Calculated properties

Formula; Case; Theory; Remark; Result
SiFCH₃* dissociation to CH₃* + SiF* on NbSi₂(10-12)-Si; -; RPBE//rev-vdW-DF2; not checked against measurements; energy of reaction with all species adsorbed separately -0.34 eV
the reaction acac* + H2O* → Hacac* + OH* on Ru(0001); Hacac: acetylacetone (enol), acac: acetylacetonate; RPBE//rev-vdW-DF2; not checked against measurements; energy of reaction with all species adsorbed separately 0.20 eV
reaction Al(CH3CH(CH2)CH3)(N(CH3)2)* → Al(N(CH3)2)* + CH3CH(CH2)CH3* on Al/Sc-terminated Al3Sc(111); -; r2SCAN+rVV10//rev-vdW-DF2; this method puts whole depositions too far uphill; energy of reaction with all species adsorbed separately 0.56 eV
the reaction SiF2CH3* → CH3* + SiF2* on Si-terminated Mo3Si(110); -; r2SCAN+rVV10//rev-vdW-DF2; not checked against measurements; energy of reaction with all species adsorbed separately 0.17 eV
hydrogenated silicon nitride glass (SiN:H, H atomic fraction 20%) represented by Si₄₄N₆₂H₂₆; reaction Si-H + H2 → Si-H + H2 of one molecule with one Si-H bond, scissile bond 1.48 Å, one site picked for a low-lying TS, Si reaction center bound to 1 H and 3 N, departing H bound to 1 Si; rev-vdW-DF2 on r2SCAN+rVV10 geometries; "the same calculation in r2SCAN+rVV10 missed its lab check on reaction energies; the glass is a bond-switching model; an exchange, so it measures only a rearrangement of the glass"; E_products − E_reactants (free molecule and empty glass as reactants, byproduct removed to the gas phase) 0.00 eV
elementary step cyclo[CH₂CH₂CHCHCH]* → c-C5H6* + H* on the silicon-terminated CoSi₂(111) surface; -; optB88-vdW//rev-vdW-DF2; not checked against measurements; energy of reaction with all species adsorbed separately 0.17 eV
bare tungsten(110); "reaction MoO2Cl2 → MoO2Cl* + Cl* at a full inhibitor layer of pyridine (bound by pyridine → C5H4N* + ½ H2; 4.7 per nm²), 1.48 nm² supercell"; optB88-vdW//r2SCAN+rVV10; "not checked against measurements; other bonds change too; the inhibitors move aside, over an unknown barrier"; energy change of reaction from isolated reactants to adsorbed products -1.55 eV
reaction SiH₄* + Cl* → SiH₃* + HCl* on Si-terminated C54-TiSi₂(111); -; optB88-vdW//rev-vdW-DF2; "not checked against measurements; a pose with a barely broken bond is lower"; energy of reaction with all species adsorbed separately 0.70 eV
Al(CH₃CH(CH₂)CH₃)2(ad) + RhCl(PF₃)₂(ad) → Al(CH₃CH(CH₂)CH₃)2Cl(ad) + Rh(PF₃)₂(ad) on RhAl(110) (Al/Rh-terminated); -; optB88-vdW//rev-vdW-DF2; "this method puts whole depositions too far uphill; an adsorbate has partly split"; energy of reaction with all species adsorbed separately -0.81 eV
reaction Ta((CH3)3CN)(N(CH3)2)2(NH3)* → Ta((CH3)3CN)(N(CH3)2)(NH3)* + N(CH3)2* on N-terminated ε-TaN(10-11); -; rev-vdW-DF2; this method puts whole depositions too far uphill; energy of reaction with all species adsorbed separately -0.98 eV
organosilicate glass (SiCOH) with CH2 as a quarter of its bridges (modelled as Si32C16O48H32); reaction Si-O + HBr → Si-Br + H-O of one molecule with one Si-O bond, mean over 3 typical bonds; r2SCAN+rVV10; "this method missed its lab check on reaction energies; the glass is a bond-switching model; at some sites the attacked bond doesn't fully break"; energy change on reaction, starting from the free gas and the gas-free glass (negative when favoured) 1.07 eV
Si₂₂C₂₂O₃₃H₆₆ supercell representing low-k OSG (SiCOH) with one terminal methyl per Si; reaction Si-O + H2O → Si-OH + H-O of one molecule with one Si-O bond, minimum from a search over such bonds; PBE0-D3(BJ) on r2SCAN+rVV10 geometries; "the same calculation in r2SCAN+rVV10 missed its lab check on reaction energies; the glass is a bond-switching model"; energy change on reaction, starting from the free gas and the gas-free glass (negative when favoured) -0.53 eV
CH₂NC* → CH₂* + CN* on Ni/Si-terminated NiSi(111); -; optB88-vdW//rev-vdW-DF2; not checked against measurements; energy of reaction with all species adsorbed separately -0.24 eV
the reaction Al(C2H5)3Cl* + CoCl* → Al(C2H5)2Cl* + Co(C2H5)Cl* on Al/Co-terminated CoAl(110); -; rev-vdW-DF2; "this method puts whole depositions too far uphill; the program warned about an electronic state"; energy of reaction with all species adsorbed separately -0.34 eV
bond scission of adsorbed CH₃N(CH)CH₂ that gives CH₃N(C)CH₂* and H* on molybdenum (110); -; RPBE//rev-vdW-DF2; not checked against measurements; energy of reaction with all species adsorbed separately -0.37 eV
otherwise H-covered Si(001)-2×1, with its top three layers of Ge; reaction Cl* + H* → HCl(g) (recombinative desorption) at neighbouring atoms of two dimers in one row (Ge-Cl and Ge-H), 2.36 nm² surface cell; HSE06-D3(BJ)//r2SCAN+rVV10; "not checked against measurements; its electronic state is in doubt"; "reaction energy to the adsorbed products, before desorption 2.56 eV; product desorption energy -0.18 eV"
reaction CH2CHC* → CHCHC* + H* on Si-terminated ZrSi2(021) (axes c < a < b); -; r2SCAN+rVV10//rev-vdW-DF2; not checked against measurements; energy of reaction with all species adsorbed separately -0.59 eV
Si₂H₆* -> 2 SiH₃* on Si-terminated tetragonal WSi₂(112); -; rev-vdW-DF2; not checked against measurements; energy of reaction with all species adsorbed separately -1.38 eV
reaction of adsorbed CH with adsorbed O to form adsorbed OH and adsorbed C on Rh(211); -; rev-vdW-DF2; not checked against measurements; energy of reaction with all species adsorbed separately -0.27 eV
reaction Ru(Me-amd)* + H* → Ru* + HMe-amd* on Al-terminated RuAl(100); HMe-amd: N,N'-dimethylacetamidine, Me-amd: N,N'-dimethylacetamidinate; optB88-vdW//rev-vdW-DF2; this method puts whole depositions too far uphill; energy of reaction with all species adsorbed separately -0.16 eV
elementary step CpH* → (Cp)* + H* over Ir(111); -; RPBE//rev-vdW-DF2; not checked against measurements; energy of reaction with all species adsorbed separately -0.26 eV
conversion of adsorbed Mo(NH₂)F₃ to adsorbed Mo(HF)(NH)F₂ on Mo/N-terminated β-Mo₂N(001); -; rev-vdW-DF2; this method puts whole depositions too far uphill; energy of reaction with all species adsorbed separately 2.11 eV
a-HfO₂ with an OH site density of 6.7 sites/nm²; reaction O-H* + MoCl5 → O-MoCl4* + HCl, 1.19 nm² supercell; optB88-vdW//r2SCAN+rVV10; "not checked against measurements; one patch of a glass that a learned potential made; other bonds change too"; "energy change of reaction from isolated reactants to adsorbed products -2.12 eV; ΔE_r for non-interacting reactants going to non-interacting products -1.49 eV; by-product desorption energy 0.63 eV"
bare TiN(100); "reaction toluidine → C7H8N* + H* (by C-H scission, on the surface's metal atoms; toluidine = p-toluidine), 1.16 nm² cell"; r2SCAN+rVV10; not checked against measurements; annealed-surface reaction energy, separated reactants to adsorbed products -0.66 eV